First-principles data

At the HSE06 level, C on Si's site in zinc-blende SiGe [F-43m] (an ordered alloy, in its lowest form at each charge) (remark: the same atoms are lower as another defect; not checked against measurements) shows a ΔEf (q = 0) at a hydrostatic volume change ΔV/V0 = -1.5% of -188 meV, a ΔEf (q = 0) at a hydrostatic volume change ΔV/V0 = +1.5% of 180 meV, a strain-induced shift in formation energy under -2% in-plane biaxial strain on (001), charge state q = 0 of -330 meV, a strain-induced shift in formation energy under +2% in-plane biaxial strain on (001), charge state q = 0 of 304 meV, a formation energy relative to the unstrained crystal at -1% strain under [110] uniaxial stress, defect charge 0 of -77 meV and a formation energy relative to the unstrained crystal at +1% strain under [110] uniaxial stress, defect charge 0 of 75 meV.
According to harmonic transition-state theory on optB88-vdW//rev-vdW-DF2, the elementary step CH3C(C)C(CH2)CH2* + O* → CH3C(C)C(CH)CH2* + OH* on Ru(10-15) (remark: the same calculation in rev-vdW-DF2 missed its lab check on barriers; a much lower path may exist) has a log10 of the forward rate constant in s⁻¹ at 200 °C, per site at unit coverages of -7.1, a log10 of the forward rate constant in s⁻¹ at 300 °C, per site at unit coverages of -3.6, a log10 of the forward rate constant in s⁻¹ at 400 °C, per site at unit coverages of -1.1 and a lg(k_rev/s⁻¹) at 300 °C, site-normalised, unit coverages of 2.1.
According to HISS, the N dopant at the O site of amorphous In-Zn-O with cation ratio In:Zn = 1:3 (remark: a learned potential made the glass; not checked against measurements, and a related check on crystals missed) has a standard deviation of the (+1/-1) charge transition level over sites of 0.33 eV and a std. dev. among sites of the +1/-1 transition energy level w.r.t. the VBM of 0.33 eV.
According to harmonic transition-state theory on optB88-vdW//rev-vdW-DF2, the reaction CH3CHCH* → CH2CHCH* + H* on Si-terminated hexagonal MoSi2(10-11) (remark: the same calculation in rev-vdW-DF2 missed its lab check on barriers) has a base-10 logarithm of the forward reaction rate constant in s⁻¹ at 200 °C of 1.6, a base-10 logarithm of the forward reaction rate constant in s⁻¹ at 300 °C of 3.6, a base-10 logarithm of the forward reaction rate constant in s⁻¹ at 400 °C of 5.0 and a lg(k_rev/s⁻¹) at 300 °C, site-normalised, unit coverages of 3.1.